Simulation summary

Calculations on a top Al atom (originally bonded to 2 O and 2 F) carrying 2 acac (the surface has 2 F fewer) on F-covered amorphous Al2O3 (7.2 F atoms/nm²) (simulation cell with a 1.11 nm² cross-section parallel to the surface) with r²SCAN+rVV10 (remark: crowded by its periodic images; one patch of a glass that a learned potential made; the surface is metastable, as it has a lower form) yield a Bader charge of the Al atom of 2.60 e, a total Bader charge of the ligands of -1.73 e, an outward displacement of the Al atom of 0.51 Å, a length of the Al atom's shortest bond to the surface of 1.79 Å and a number of the Al atom's remaining bonds to the surface of 2.
Calculations on a top Al atom (originally bonded to 5 F) carrying 2 CH3 (the surface has 2 F fewer) on α-AlF3(11-20) (simulation cell with a 1.39 nm² cross-section parallel to the surface) with r²SCAN+rVV10 (remark: a state may be metastable) yield a Bader charge of the Al atom of 2.47 e, a total Bader charge of the ligands of -1.49 e, an outward displacement of the Al atom of 0.92 Å, a length of the Al atom's shortest bond to the surface of 1.85 Å and a number of the Al atom's remaining bonds to the surface of 2.